formula & space group & theory & remark & result \\
\hline
Pd$_{3}$Ga$_{7}$ & Im$\bar{3}$m, cubic & r2SCAN & metallic, and in good metals electrons carry most of the heat & carrier thermal conductivity at 300 K according to the Wiedemann–Franz law 42 W/m-K; ratio of bulk to shear moduli (K/G) 2.30; longitudinal speed of sound 4.64 km s⁻¹; transverse elastic wave velocity v$_{t}$ 2.43 km s⁻¹; Debye-averaged speed of sound 2.72 km s⁻¹; Debye temperature 316 K; minimum phonon thermal conductivity 0.80 W/m-K \\
YSc$_{3}$Al$_{8}$ & P3m1, trigonal & r2SCAN & metallic, and in good metals electrons carry most of the heat & carrier thermal conductivity at 300 K according to the Wiedemann–Franz law 37 W/m-K; ratio of bulk to shear moduli (K/G) 1.30; longitudinal speed of sound 7.53 km s⁻¹; transverse elastic wave velocity v$_{t}$ 4.64 km s⁻¹; Debye-averaged speed of sound 5.12 km s⁻¹; Debye temperature 576 K; minimum phonon thermal conductivity 1.3 W/m-K \\
Sc$_{5}$Bi$_{4}$Se & I4/mmm, tetragonal & r2SCAN+rVV10 & metallic, and in good metals electrons carry most of the heat & electronic thermal conductivity at 300 K from the Wiedemann–Franz law (r2SCAN) 12 W/m-K; ratio of bulk to shear moduli (K/G) 1.73; longitudinal speed of sound 4.05 km s⁻¹; transverse elastic wave velocity v$_{t}$ 2.31 km s⁻¹; Debye-averaged speed of sound 2.57 km s⁻¹; Debye temperature 260 K; minimum phonon thermal conductivity 0.56 W/m-K \\
dihafnium nitride & I4$_{1}$/amd, tetragonal & r2SCAN & metallic, and in good metals electrons carry most of the heat & carrier thermal conductivity at 300 K according to the Wiedemann–Franz law 15 W/m-K; ratio of bulk to shear moduli (K/G) 1.93; longitudinal speed of sound 4.94 km s⁻¹; transverse elastic wave velocity v$_{t}$ 2.73 km s⁻¹; Debye-averaged speed of sound 3.04 km s⁻¹; Debye temperature 363 K; minimum phonon thermal conductivity 0.93 W/m-K \\
La$_{2}$NiPtZn$_{4}$ & Amm2, orthorhombic & r2SCAN & metallic, and in good metals electrons carry most of the heat & carrier thermal conductivity at 300 K according to the Wiedemann–Franz law 21 W/m-K; ratio of bulk to shear moduli (K/G) 2.83; longitudinal speed of sound 3.70 km s⁻¹; transverse elastic wave velocity v$_{t}$ 1.81 km s⁻¹; Debye-averaged speed of sound 2.04 km s⁻¹; Debye temperature 226 K; minimum phonon thermal conductivity 0.57 W/m-K \\
Mg4Ir2GeSi & P-6m2 & r2SCAN & metallic, and in good metals electrons carry most of the heat & carrier thermal conductivity at 300 K according to the Wiedemann–Franz law 70 W/m-K; ratio of bulk to shear moduli (K/G) 1.62; longitudinal speed of sound 5.41 km s⁻¹; transverse elastic wave velocity v$_{t}$ 3.15 km s⁻¹; Debye-averaged speed of sound 3.49 km s⁻¹; Debye temperature 404 K; minimum phonon thermal conductivity 0.99 W/m-K \\
GaSnO$_{2}$ & R$\bar{3}$m, rhombohedral & r2SCAN & metallic, and in good metals electrons carry most of the heat & carrier thermal conductivity at 300 K according to the Wiedemann–Franz law 94 W/m-K; ratio of bulk to shear moduli (K/G) 2.37; longitudinal speed of sound 5.76 km s⁻¹; transverse elastic wave velocity v$_{t}$ 3.00 km s⁻¹; Debye-averaged speed of sound 3.35 km s⁻¹; Debye temperature 422 K; minimum phonon thermal conductivity 1.2 W/m-K \\
ThRh2 & P63/mmc & r2SCAN & metallic, and in good metals electrons carry most of the heat & carrier thermal conductivity at 300 K according to the Wiedemann–Franz law 15 W/m-K; ratio of bulk to shear moduli (K/G) 4.95; longitudinal speed of sound 3.93 km s⁻¹; transverse elastic wave velocity v$_{t}$ 1.57 km s⁻¹; Debye-averaged speed of sound 1.77 km s⁻¹; Debye temperature 198 K; minimum phonon thermal conductivity 0.55 W/m-K \\
ZrCd & P4/nmm, tetragonal & r2SCAN & metallic, and in good metals electrons carry most of the heat & carrier thermal conductivity at 300 K according to the Wiedemann–Franz law 24 W/m-K; ratio of bulk to shear moduli (K/G) 2.57; longitudinal speed of sound 4.13 km s⁻¹; transverse elastic wave velocity v$_{t}$ 2.09 km s⁻¹; Debye-averaged speed of sound 2.34 km s⁻¹; Debye temperature 249 K; minimum phonon thermal conductivity 0.59 W/m-K \\
Hf$_{5}$Si$_{3}$ & P6$_{3}$/mcm, hexagonal & r2SCAN & metallic, and in good metals electrons carry most of the heat & carrier thermal conductivity at 300 K according to the Wiedemann–Franz law 20 W/m-K; ratio of bulk to shear moduli (K/G) 1.55; longitudinal speed of sound 4.98 km s⁻¹; transverse elastic wave velocity v$_{t}$ 2.93 km s⁻¹; Debye-averaged speed of sound 3.25 km s⁻¹; Debye temperature 367 K; minimum phonon thermal conductivity 0.87 W/m-K \\
Nb$_{4}$InC$_{2}$Se & P$\bar{6}$m2, hexagonal & r2SCAN & metallic, and in good metals electrons carry most of the heat & carrier thermal conductivity at 300 K according to the Wiedemann–Franz law 23 W/m-K; ratio of bulk to shear moduli (K/G) 1.76; longitudinal speed of sound 6.17 km s⁻¹; transverse elastic wave velocity v$_{t}$ 3.50 km s⁻¹; Debye-averaged speed of sound 3.90 km s⁻¹; Debye temperature 467 K; minimum phonon thermal conductivity 1.2 W/m-K \\
Ba$_{2}$SrIn & P4mm, tetragonal & r2SCAN & metallic, and in good metals electrons carry most of the heat & carrier thermal conductivity at 300 K according to the Wiedemann–Franz law 7.2 W/m-K; ratio of bulk to shear moduli (K/G) 1.47; longitudinal speed of sound 2.65 km s⁻¹; transverse elastic wave velocity v$_{t}$ 1.58 km s⁻¹; Debye-averaged speed of sound 1.75 km s⁻¹; Debye temperature 142 K; minimum phonon thermal conductivity 0.24 W/m-K \\